{"compound": "4H-SiC", "space_group": "P63mc", "system": "Co on Si's site, 4H polytype, hexagonal (h) Si site, charge +1", "method": "HSE06 (partly with r²SCAN force constants) + T-matrix", "remark": "not checked against measurements; the defect's scattering is probably a little low; a charged defect's resonance can depend on the cell's size; from a small supercell, whose images affect the defect strongly", "frequency of the lowest phonon-scattering resonance, sharp or broad, determined from scattering phase shifts [THz]": 7.0}